Simulation summary

| crystal | space group | functional | result |
|---|---|---|---|
| monoclinic AgGeTeS | Cm, #8 | r2SCAN+rVV10 | width of hyperbolic range 0.70 eV; mean interband ε2 from 800 to 2500 nm 6.2 |
| orthorhombic SrMoO3 | Ibam, #72 | r2SCAN+U | field gradient Vzz (Sr) -5.97 ×10²¹ V/m²; field gradient's asymmetry (Sr) 0.18; quadrupole coupling size (Sr) 44.0 MHz; highest NQR line (Sr) 7.32 MHz; field gradient Vzz (Mo) -8.02 ×10²¹ V/m²; field gradient's asymmetry (Mo) 0.40 |